Calculations on gaseous IrCl3(OH) (name: trichloro(hydroxo)iridium) with ωB97M-V//ωB97X-D3(BJ) yield an Ir 5d character of the added electron's orbital in the geometry-optimised anion of 66 %, a Cl 3p character of the added electron's orbital in the geometry-optimised anion of 29 % and a root-mean-square (RMS) radius of the orbital occupied by the extra electron in the geometry-optimized anion of 1.7 Å. With r2SCAN, we obtain for an O atom (bonded to 2 In and 1 Ga; 3.09 Å from the defect) at interstitial H (charge -1; as H on metal; nearest metals Ga at 1.5 Å, Ga at 3.0 Å, In at 3.0 Å, Ga at 3.1 Å and Ga at 3.2 Å) in amorphous oxide of In and Ga in the atomic ratio 3:1 (remark: not checked against measurements; a learned potential made the glass; usually not the lowest form at this charge; without the cell's charged background, about 0.2 eV higher per unit of positive charge; with the core hole its sign may differ) an initial-state ΔBE(O 1s) vs. the O mean in the defect-free film of 0.11 eV and an O 1s binding energy shift without final-state effects, relative to the same atom in the absence of the defect of 0.00 eV. Calculations on one Ar atom in a-SiO2 (normal density, bond-switching model) (bottleneck geometry for a single cell: centre to nearest atom of the empty glass 2.33 Å, ring composition 7 Si and 7 O, shortest guest–glass separation Ar···O 2.62 Å) with r²SCAN+rVV10 (remark: this method missed its lab check on average over such films; the glass is a bond-switching model) yield an E_a for permeation (highest transition state on the easiest route through the glass vs. the free gas) of 0.93 eV, a migration energy E_m (deepest site to the peak of the lowest-barrier path across the glass) of 1.10 eV and a ZPE correction to the activation energy of permeation of 0.03 eV. Calculations on an O atom (bonded to 2 In and 2 Ga; 2.51 Å from the defect) at interstitial H (charge +1; as a hydroxyl; nearest metals Ga at 2.3 Å, In at 2.5 Å, In at 2.5 Å, Ga at 2.7 Å and Ga at 2.9 Å) in amorphous oxide of In and Ga in the atomic ratio 1:2 with r2SCAN (remark: such values missed their lab check; a learned potential made the glass) yield a C_Q(¹⁷O) of -3.26 MHz and an electric-field-gradient (EFG) asymmetry η of 0.54. With DD-PBE0, we obtain for self-trapped holes (a peroxide at charge +2) in amorphous In2O3 (on atoms within a few Å of an O site at the top of the valence band, originally bonded to In at 2.06 Å, In at 2.15 Å, In at 2.17 Å) (remark: a learned potential made the glass; not checked against measurements, and a related check on crystals missed; one site in one model) a (+2/0) defect level below the bottom of the conduction band of 1.18 eV and a (+2/0) defect level above the top of the valence band of 1.36 eV. Calculations on the gas-phase reaction AsH2(NEt2) → AsH2(NHEt) + C2H4 with transition-state theory on PBE0-D3(BJ) (remark: not checked against measurements) yield a base-10 logarithm of the high-pressure limiting rate constant (in s⁻¹) at 200 °C of -15.7, a base-10 logarithm of the high-pressure limiting rate constant (in s⁻¹) at 300 °C of -10.6 and a base-10 logarithm of the high-pressure limiting rate constant (in s⁻¹) at 400 °C of -7.0. With HSE06 on r²SCAN+rVV10 geometries, we obtain for polar orthorhombic (Pca21) ZrO2 with Ba on 3.12% of the cation sites and compensating vacancies on 1.56% of the O sites (Zr31BaO63 SQS supercell, one configuration, matched to the polar phase's (001) plane at 0% biaxial strain, own lowest-energy orientation) (remark: not checked against measurements) an energy difference from the polar Pca2_1 film, E − E_film(Pca2_1) of 0.0 meV per formula unit. Calculations on the reaction CH2C* → CHC* + H* on Ir(111) precovered with 7.8 O per nm² (1.03 nm² cell) with optB88-vdW//rev-vdW-DF2 (remark: not checked against measurements) yield a reaction energy for separately adsorbed reactants and products of 1.35 eV. With r2SCAN, we obtain for a beryllium substitutional on hafnium (BeHf) in monoclinic HfO2 (defect charge of -2) (remark: such values missed their lab check) an O 1s E_B(defective) − E_B(pristine) in the initial-state picture for an atom 1.7 Å from the defect centre of -0.57 eV, an initial-state O 1s core-level shift (CLS) in binding energy vs. pristine bulk, mean over 2 atoms 1.8 Å from the defect centre of -0.48 eV, an O 1s E_B(defective) − E_B(pristine) in the initial-state picture for an atom 2.6 Å from the defect centre of -1.09 eV, an initial-state ΔBE(O 1s) w.r.t. perfect crystal (one atom at r = 2.7 Å from defect center, 3rd highest value of 3 site types at this r) of -1.11 eV, an O 1s BE shift vs. defect-free bulk in the initial-state approximation (single atom 2.7 Å from the defect centre, 2nd highest in value of 3 environments at this distance) of -1.04 eV and an initial-state ΔE_B(O 1s), defective minus perfect crystal, for a single atom 2.7 Å from the defect centre (highest signed value of 3 site types there) of -0.96 eV. With one-shot HSE06 on r²SCAN+rVV10 orbitals and geometries, we obtain for a free-standing (110) film of 8 cation layers cut from monoclinic (P21/c) ZrO2 (at -1.5% biaxial strain, bare) (remark: not checked against measurements; the k-mesh can miss a band edge) a two-surface average ionization energy (IE) of 6.72 eV, an electron affinity averaged over both surfaces of 1.43 eV and a calculated electronic band gap (counting any surface states) of 5.3 eV. With ωB97M-V with measured sublimation enthalpies, we obtain for the reaction Mo(acac)3(g) + 9 O2(g) → Mo(s) + 9 CO2(g) + 6 CO(g) + 21/2 H2(g) (acac: acetylacetonate) (remark: this method missed its lab check) a reaction enthalpy ΔH at T = 298 K of -29.85 eV. Calculations on an H atom (of a hydroxyl; nearest O at 0.975 and 2.13 Å; its O has Zn at 2.07 Å (which has 4 O), In at 2.22 Å (6 O), In at 2.29 Å (6 O)) at interstitial H (charge -1; as a hydroxyl; nearest metals Zn at 2.3 Å, Zn at 2.5 Å, In at 2.6 Å, In at 2.6 Å and Ga at 3.0 Å) in amorphous InGaZnO4 (cooled at 3 K/ps) with HSE06 on r²SCAN geometries (remark: such values missed their lab check, which had only other elements; a learned potential made the glass; it may ionize in a larger cell; metals trap two of the electrons, and in HSE06 such forms are almost never as stable as charge +1) yield a ²H quadrupole coupling constant C_Q of 0.275 MHz and an electric-field-gradient (EFG) asymmetry η of 0.01.